Calculated properties

clean (111) surface of aluminum, surface Al atom (bonded to 8 Al, and to Mo of the adsorbate; 0.1 Å below the adsorbate-free surface's top heavy atom) beside reacted MoF6 (split into F4Mo (on Al) and 2 × F (on Al)), coverage 0.91 per nm²
functional: r2SCAN on r2SCAN+rVV10 geometries
remark: other products may be lower
Bader charge of Al (ground state): 0.48 e
Bader charge of Al (with the core hole, counting its charge): -1.32 e